Computed values

* Al6CuPt2NiCo2 in Pmm2, no. 25: PBEsol density of states within about 0.4 eV of the Fermi energy 0.374 states/eV per atom
* Ni3IrSi4 in Pmc21, no. 26: PBE+rVV10L density of states within about 0.4 eV of the Fermi energy 0.300 states/eV per atom
* antiperovskite ZnCo3N, spin polarisation off: PBE density of states within about 0.4 eV of the Fermi energy 1.249 states/eV per atom, total energy with respect to the ferromagnetically initialised solution 39.13 meV per Co atom
* Cr5Te8 in C2/m, no. 12, (001) plane strained biaxially by -1%: PBE density of states within about 0.4 eV of the Fermi energy 0.323 states/eV per atom, degree of spin polarisation around EF 18.31 %, largest single-site spin moment (m_max) 3.300 Bohr magnetons
* PbCd2O4 in Pbam, no. 55: TPSS density of states within about 0.4 eV of the Fermi energy 0.028 states/eV per atom
* VNb2HfO8 in Cmmm, no. 65, uniaxially strained by +0.8% along [001]: optB86b-vdW (remark: doubtful: the average over energy may be far from the value at the Fermi level itself, and can even change the other way) density of states within about 0.4 eV of the Fermi energy 0.412 states/eV per atom
* TiCoF6 in Fm-3m, no. 225: PBEsol (remark: not the ground state) density of states within about 0.4 eV of the Fermi energy 0.482 states/eV per atom, degree of spin polarisation around EF -100 %, largest single-site spin moment (m_max) 2.580 Bohr magnetons
* Cd8SSe3Te4 in C2/m, no. 12: optB88-vdW (remark: doubtful) density of states within about 0.4 eV of the Fermi energy 0.271 states/eV per atom
* NbZr4CrN6 in P-3m1, no. 164, in the unit cell of CrTi4NbN6: optB86b-vdW density of states within about 0.4 eV of the Fermi energy 0.306 states/eV per atom, degree of spin polarisation around EF -0.46 %, largest single-site spin moment (m_max) 1.757 Bohr magnetons
* Ti4MoZr3Si8 in Pmm2, no. 25: r2SCAN density of states within about 0.4 eV of the Fermi energy 0.525 states/eV per atom
* HfMoSi in Pnma, +4.5% shear strain between [010] and [001]: WC density of states within about 0.4 eV of the Fermi energy 0.431 states/eV per atom
* WTiO4 in P-421m, +1.5% biaxial strain in the (001) plane: PBE (remark: doubtful: the average over energy may be far from the value at the Fermi level itself, and can even change the other way) density of states within about 0.4 eV of the Fermi energy 0.462 states/eV per atom
* η-Zn2Mg in P63/mmc, no. 194: r2SCAN (remark: doubtful) density of states within about 0.4 eV of the Fermi energy 0.245 states/eV per atom
* ScBa2Cu3O7 in Pmmm: rSCAN (remark: doubtful) density of states within about 0.4 eV of the Fermi energy 0.236 states/eV per atom
* MnFeAs in P4/nmm, -1.5% uniaxial strain along [110]: LAK density of states within about 0.4 eV of the Fermi energy 0.638 states/eV per atom, largest single-site spin moment (m_max) 3.741 Bohr magnetons; vs measured: unstrained MnFeAs (P4/nmm): ordered moment = 3.6 μB (for Mn, neutron diffraction)
* Nb4C3Hf in P63/mmc, no. 194, +3% (0001) biaxial strain, out-of-plane dimension fixed: PBEsol density of states within about 0.4 eV of the Fermi energy 0.638 states/eV per atom, ΔE vs. the undeformed cell 38.58 meV atom⁻¹, average in-plane stress (tensile positive) 14.97 GPa
* cubic VSrO3, FM state: r2SCAN density of states within about 0.4 eV of the Fermi energy 0.304 states/eV per atom, degree of spin polarisation around EF 87.72 %
* alpha-Ti3C2Si: LDA density of states within about 0.4 eV of the Fermi energy 0.315 states/eV per atom
* ReTe2 in Pa-3: PBE (remark: doubtful) density of states within about 0.4 eV of the Fermi energy 1.036 states/eV per atom
* NbPt3S6Se2 in P2/m, at 8 GPa: PBE (remark: doubtful) density of states within about 0.4 eV of the Fermi energy 0.360 states/eV per atom
* Co9NbTaTi in P4mm, no. 99: PBEsol density of states within about 0.4 eV of the Fermi energy 1.153 states/eV per atom
* Ni2Co2RuSi10 in R3m, no. 160, +3.6% (0001) biaxial strain, out-of-plane dimension fixed: r2SCAN density of states within about 0.4 eV of the Fermi energy 0.316 states/eV per atom
* FeCl2 in C2/m, +1% uniaxial strain along [010]: rev-vdW-DF2 (remark: not the ground state; doubtful) density of states within about 0.4 eV of the Fermi energy 0.942 states/eV per atom
* Sn4InAu3 in P-3m1, no. 164: PBE density of states within about 0.4 eV of the Fermi energy 0.409 states/eV per atom